First-principles data

* Sr2Au3Ge [R-3m, rhombohedral], +1.5% biaxial strain in the (0001) plane: MACE-MPA-0 (machine-learned potential) (remark: without LO-TO splitting) top optical phonon 123 cm-1